First-principles data

rhombohedral Na2LiPuCl6 (R3) / r2SCAN+rVV10 / density-of-states mass of conduction electrons 21 m_0 / effective density of states for electrons at T = 300 K 2.4e+21 cm^-3 / energy offset of the next same-spin conduction band 0.01 eV / ΔE from CBM to opposite-spin CBM 1.64 eV / m*_DOS,h 28 m_0 / effective valence band density of states (300 K) 3.7e+21 cm^-3